1. V5Cr3 (#123): SevenNet-l3i5 (machine-learned potential) elastic constant C44 41.04 GPa, ν_VRH 0.395, polycrystalline P-wave velocity 6.673 km s⁻¹, transverse wave speed cT in a polycrystalline solid 2.783 km s⁻¹, Debye temperature from elastic wave velocities 403.2 K
2. ScF3 (scandium trifluoride) (#221): PET-MAD-S 1.6 (machine-learned potential) elastic constant C44 81.82 GPa, ν_VRH 0.307, polycrystalline P-wave velocity 7.649 km s⁻¹, transverse wave speed cT in a polycrystalline solid 4.038 km s⁻¹, Debye temperature from elastic wave velocities 529.3 K